{"formula": "Pd-for-Nb substitution in amorphous NbN", "case": "site-averaged", "xc": "r²SCAN", "remark": "not checked against measurements; a learned potential made the glass; some hops end in hardly any well; only 2 sites gave a value; sites were chosen for an easy hop of the host's atom", "migration barrier into a neighboring Nb vacancy [eV]": 0.10}